First-principles data

t-HfO2 (112) slab in vacuum (P42/nmc, 8 cation layers), NH3 adsorbed on both surfaces at 3 per 36 Å² each, indexed to lattice parameters 3.6, 3.6 and 5.2 Å
functional: LDA on r2SCAN+rVV10 geometries
remark: not checked against measurements; the film left that phase as it relaxed, and what it became depends on the search
slab energy in excess of the bulk crystal and free NH3 at 0 K, divided by the total area of both surfaces: -0.245 J m⁻²
energy measured from the monoclinic (P21/c) bulk and a reservoir of free NH3 at 0 K: 45.0 meV per cation
reaction energy per NH3 taken up by the bare film (negative if exothermic): -1.632 eV